Computed values

## orthorhombic BaMgO2 in Pnma
vdW-DF results
directionally averaged hole effective mass (harmonic mean): 1.450 m₀

## CaYAgS3 in P21/m, neutral Ag vacancy, 24-atom cell, from the pure elements
r²SCAN results
defect formation enthalpy ΔH_f: 0.74 eV

## monoclinic Pb4Cd2S3Se3(010) surface in C2/m, 6.2 Å thick film
HSE06 results
electron affinity χ: 4.25 eV

## CdHg2S3 in Cm, neutral Hg vacancy, 30-atom cell
HSE06 results
theoretical largest E_g near the Fermi energy: 1.181 eV
theoretical energy of the lowest unoccupied state relative to the highest occupied state: 0.000 eV

## cubic TiCr2 in Fd-3m, In on the Ti site, 1-in-8 replacement
r²SCAN results
substitution energy: 1.15 eV

## hexagonal cesium hydride(10-10) surface in P63/mmc, 11.2 Å thick film
r²SCAN results
surface energy σ: 0.19 J/m²

## RhPt2, (001)-oriented film, around 12 Å in thickness
PBEsol results
theoretical bandgap energy: 0.00 eV

## Mg2Mo3O8 in P63mc, Mn substituting for Mg (4-fold site), 1 in 4
r²SCAN results
remark: doubtful: the cells may differ in a second way, such as a distortion that only some of them made, so their differences needn't come from the stated change
lattice parameter a: 5.755 Å
lattice parameter c: 10.21 Å
average nearest-neighbor distance at the 4-coordinate dopant site: 1.979 Å
volume change per atom: -1.189 %

## monoclinic Ti4Mo in P21/m
r²SCAN results
lattice parameter a: 4.717 Å
b lattice parameter: 4.353 Å
lattice parameter c: 8.419 Å
density: 5.732 g/cc
average nearest-neighbor distance: 2.698 Å
interaxial angle β in the conventional cell: 105.6 °

## orthorhombic CaRu2SiP in Fmm2
revTPSS results
theoretical bandgap energy: 0.00 eV

## NbNi2, (001)-oriented film, roughly 11 angstroms thick, using the ordered phase's crystallographic axes
PBEsol results
WF: 4.69 eV

## orthorhombic NbMo2Pt(110) surface in Ama2, 8.2 Å thick film
HSE06 results
remark: doubtful: it includes the strain energy of another functional's geometry
surface energy σ: 2.70 J/m²

## monoclinic Mo4P3As5 in Cm, neutral antisite P on the Mo sublattice (next to 5 As and 3 P), 36-atom supercell
PBEsol results
N(E) within ~0.4 eV of E_F: 0.354 states/eV per atom

## hexagonal ZrMoN2 in P-6m2
HSE06 results
N(E) within ~0.4 eV of E_F: 0.281 states/eV per atom

## YAlSi, (110)-oriented film, about 7 Å thick, orientation given in the ordered crystal's axes, with gallium in place of the outermost aluminum
HSE06 results
WF: 3.91 eV

## rhombohedral Al2MoW4 in R-3m
EAM (force field) results
Θ_D (elastic): 341.4 K